DFT results

At the HSE06 level, Ni on Hf's site in monoclinic HfO2 in P21/c (charge +2, spin 1, about C1 symmetry, nucleus: O with 1 Ni at 2.01 Å and 3 Hf at 2.19 to 2.58 Å, 2.96 Å from the atom with the most spin) (remark: a lower, rearranged state exists) shows a l = 1 component of the spin population in the atom's PAW sphere of 0.075 electrons.

According to r2SCAN + T-matrix and Boltzmann transport, a chlorine interstitial defect (Clᵢ) in 3C-SiC (net charge +1 per defect, number density 1 x 10^20/cm^3, scattering by free charge carriers excluded) (remark: this method missed its lab check on dopants that give free carriers; the defect's scattering is probably a little low; may not be converged in the phonon mesh) has a κ_lat at 300 K with boundary scattering (L = 20 nm) of 29.7 W/m·K, a κ_lat at 300 K with boundary scattering (L = 100 nm) of 64.4 W/m·K and a κ_lat at 300 K with boundary scattering (L = 1000 nm) of 109 W/m·K.